| compound | symmetry | method | remark | result |
|---|---|---|---|---|
| PSeCl | R3m | PET-OMAD-S+D3(BJ) (machine-learned potential) | - | modulus of rigidity (Hill average) 18.75 GPa; modulus of elasticity (Hill average) 47.65 GPa; C11 84.49 GPa; C12 32.51 GPa; C13 15.08 GPa; C33 42.40 GPa |
| SrCaMgAsSb | Cmc21 | PET-OMat-S (machine-learned potential) | - | modulus of rigidity (Hill average) 22.30 GPa; modulus of elasticity (Hill average) 55.41 GPa; Voigt-Reuss-Hill Poisson ratio ν_VRH 0.242; longitudinal wave speed c_L in a polycrystal 4.119 km/s; polycrystalline transverse sound velocity 2.401 km/s; Debye temperature (elastic) 255.4 K |
| SrZn2P2 | P-3m1 | PET-OMAD-S (machine-learned potential) | - | modulus of rigidity (Hill average) 44.86 GPa; modulus of elasticity (Hill average) 110.3 GPa; C11 140.8 GPa; C12 33.48 GPa; C13 36.04 GPa; C33 121.1 GPa |
| CdIn4Bi4S | R3m | PET-OMAD-S (machine-learned potential) | - | modulus of rigidity (Hill average) 13.16 GPa; modulus of elasticity (Hill average) 35.25 GPa; C11 56.58 GPa; C12 27.14 GPa; C13 24.32 GPa; C33 63.74 GPa |
| AgPtCu | P4/nmm | MACE-MPA-0 (machine-learned potential) | - | modulus of rigidity (Hill average) 44.04 GPa; modulus of elasticity (Hill average) 119.1 GPa; C11 211.8 GPa; C12 72.60 GPa; C13 123.9 GPa; C33 149.1 GPa |
| ordered Mg0.75Hg0.25O | P4/mmm | SevenNet-l3i5 (machine-learned potential) | - | modulus of rigidity (Hill average) 53.71 GPa; modulus of elasticity (Hill average) 142.8 GPa; C11 243.7 GPa; C12 94.26 GPa; C13 101.4 GPa; C33 181.7 GPa |
| V2Cu5Pd | C222 | MACE-MPA-0 (machine-learned potential) | not the ground state | modulus of rigidity (Hill average) 54.36 GPa; modulus of elasticity (Hill average) 144.0 GPa; highest Gamma-point phonon wavenumber of the calculated cell 224.3 cm-1; Voigt-Reuss-Hill Poisson ratio ν_VRH 0.325; longitudinal wave speed c_L in a polycrystal 5.006 km/s; polycrystalline transverse sound velocity 2.551 km/s |
| Mg2ZnCdSn2O8 | Imm2 | SevenNet-l3i5 (machine-learned potential) | - | modulus of rigidity (Hill average) 52.97 GPa; modulus of elasticity (Hill average) 139.8 GPa; Voigt-Reuss-Hill Poisson ratio ν_VRH 0.319; longitudinal wave speed c_L in a polycrystal 5.987 km/s; polycrystalline transverse sound velocity 3.085 km/s; Debye temperature (elastic) 441.8 K |
| MgPd2Ga | Fm-3m | PET-OMAD-S (machine-learned potential) | - | modulus of rigidity (Hill average) 24.61 GPa; modulus of elasticity (Hill average) 69.36 GPa; C11 131.9 GPa; C12 125.0 GPa; C44 66.33 GPa; Voigt-Reuss-Hill Poisson ratio ν_VRH 0.409 |
| MnCoNi10 | C2/m | PET-OMat-S (machine-learned potential) | - | modulus of rigidity (Hill average) 92.49 GPa; modulus of elasticity (Hill average) 237.8 GPa; highest Gamma-point phonon wavenumber of the calculated cell 298.6 cm-1; mixing energy relative to MnNi5 and CoNi5 in the Cmmm structure -1.296 meV per atom; Voigt-Reuss-Hill Poisson ratio ν_VRH 0.285; longitudinal wave speed c_L in a polycrystal 5.895 km/s |
| Na8SeS3 | Pm-3m | PET-OMat-S (machine-learned potential) | - | modulus of rigidity (Hill average) 14.24 GPa; modulus of elasticity (Hill average) 35.29 GPa; highest Gamma-point phonon wavenumber of the calculated cell 228.2 cm-1; mixing energy relative to Na2Se and Na2S in the Fm-3m structure 3.262 meV per atom; Voigt-Reuss-Hill Poisson ratio ν_VRH 0.239; longitudinal wave speed c_L in a polycrystal 4.514 km/s |
| Ba2ScAsO6 | Fm-3m | GGA-PBEsol | - | modulus of rigidity (Hill average) 104.2 GPa; modulus of elasticity (Hill average) 256.7 GPa; C11 278.8 GPa; C12 100.2 GPa; C44 115.5 GPa; Voigt-Reuss-Hill Poisson ratio ν_VRH 0.232 |